Computed values

corundum (Al2O3), N interstitial defect (N_i), q = 0, S = 1/2, approximately C1 symmetry by HSE06 => sum of Al atomic spin populations 0.04 electrons, sum of N atomic spin populations 0.48 electrons, sum of O atomic spin populations 0.48 electrons